Computed values

| compound | symmetry | system | functional | remark | result |
|---|---|---|---|---|---|
| MoOSe(001) surface | P2_13 | film 11.1 angstroms in thickness | DFT-PBE | doubtful: the cells may differ in a second way, such as a distortion that only some of them made, so their differences needn't come from the stated change | density of states within about 0.2 eV of the Fermi level 0.385 states/eV per atom |
| Co4Si4TiV2Zr | Pm | - | MACE-MPA-0 (machine-learned potential) | - | volume 13.1 Å³/atom |
| Cs4PdPtC4 | P-3m1 | Ba substituting for Cs (15-fold site), 25% Ba | DFT-PBEsol | - | theoretical widest gap near the Fermi level 1.199 eV; theoretical gap between filled and empty levels 0.000 eV |
| C | - | Si substituting for C in a sheet, 5.56% Si | DFT-PBE | - | height between the outermost atoms 0.976 Å; mean distance from the doped site to its 3 nearest neighbours 1.748 Å; change in area per atom 4.028 % |